Computed values

BaLaAuS₃ (space group Pnma); r2SCAN+rVV10; DOS-weighted average of E − E_VBM over occupied Au 5d states: -3.89 eV; S 3p electron count per atom (filled states): 4.9; DOS-weighted average of E − E_VBM over occupied S 3p states: -2.39 eV
CsCuRhBr6 (space group C2); r2SCAN+rVV10 shifted to the HSE06 gap; static refractive index n(0): 2.05; ε_inf: 4.19; index of refraction at 589 nm: 2.20; long-wavelength refractive-index anisotropy: 0.153; refractive-index anisotropy at 589 nm: 0.351; direct optical absorption onset E_onset at 1 μm⁻¹: 1.88 eV
Fe₂PtCu (space group Cmmm); r2SCAN; bandgap calculated with spin–orbit coupling (SOC): 0.00 eV
YNi6Sn6 (space group Immm); r2SCAN; Ni–Sn nearest-neighbor distance: 2.62 Å; Y–Sn nearest-neighbor distance: 2.88 Å